Calculated properties

| crystal | space group | method | average volume per atom [Å^3/atom] |
|---|---|---|---|
| Au4Al3 | I4/mmm | BEEF-vdW | 17 |
| OsPdP | F-43m | DFT-HSE06 | 14 |